Calculated properties

With DD-RSH-CAM, we obtain for Cd2Hg2S3Se [Pmm2] a calculated band gap of 1.24 eV.
With PET-MAD-S 1.6+D3(BJ) (machine-learned potential), we obtain for chalcopyrite MgSiN2 [I-42d] (at 20 GPa) a volume of 9.5 Å³/atom.
With optB86b-vdW, we obtain for rhombohedral CdSn₂As₂ [R3̄m] (shear strain of +4.5% between the [112̄0] and [11̄00] directions) a density of states N(E) averaged over approximately EF ± 0.2 eV of 0.292 states/eV per atom, a strain energy of 4.586 meV atom⁻¹ and a τ of 1.315 GPa.
With r2SCAN meta-GGA, we obtain for BaSrCo3O5 [Amm2] (remark: doubtful: it relaxed to a cell whose proportions differ from the given one's by over 8%) a volume of 14.1 Å³/atom.